First-principles data

Calculations on Sn7Ge5C2 [Cm] with PET-MAD-S 1.6 (machine-learned potential) yield an isotropic shear modulus μ (Hill approximation) of 28.79 GPa, a Young's modulus E in the Hill approximation of 74.28 GPa, an isotropic Poisson ratio (VRH) of 0.290, a longitudinal acoustic velocity (polycrystalline average) of 4.074 km/s, a transverse elastic wave velocity in the polycrystal of 2.215 km/s and a Debye temperature derived from elastic moduli of 252.9 K.
Calculations on B4NP2Sb [Pmm2] with r²SCAN yield a formation energy per atom of 0.08 eV per atom.
Calculations on Ti2TaS2Se4 [P3m1] with HSE06+D3(BJ) yield a calculated VBM–CBM gap of 0.00 eV.
Calculations on InRhTa4 [I422] with SOGGA11 yield a volume of 18.7 Å³/atom.
With r²SCAN+rVV10, we obtain for Ag2CaSi2 [I4/mmm] a calculated VBM–CBM gap of 0.00 eV.
With PBEsol, we obtain for Zn6Te5S [I222] a CBM effective mass of 0.07 m_0.
Calculations on VTaTi2N2 [P4mm] with PET-OMat-S (machine-learned potential) yield a formation energy per atom of -1.15 eV per atom.
With PBEsol, we obtain for Ga4Ca2Ba [Immm] a volume of 26.8 Å³/atom.
Calculations on Zn3S2Se [P63mc] (at 2 GPa) with optB86b-vdW yield an energy at which optical absorption first reaches 10 per micrometre of 3.348 eV, a reflectivity R(λ = 589 nm) of 22.36 %, a refractive index at a wavelength of 589 nm of 2.788, a k (589 nm) of 0.128, a refractive index at a wavelength of 193 nm of 2.454 and a k (193 nm) of 1.995.
Calculations on Al2In2STe3 [P3m1] (+1% equibiaxial strain in (0001)) with rev-vdW-DF2 yield a volume of 31.8 Å³/atom.
With v2-sregTM, we obtain for ordered LaMg2.5Zn1.5 [C2] (constrained to the La2Zn3Ag5 lattice) a mean density of states in a window of roughly ±0.2 eV centred on E_F of 0.669 states/eV per atom.
With rVV10, we obtain for GeH3Cl [Cmc21] (-2% biaxial strain in the (001) plane) a strain energy of 0.635 meV per atom and a mean in-plane stress σ_∥ (positive = tensile) of -0.332 GPa.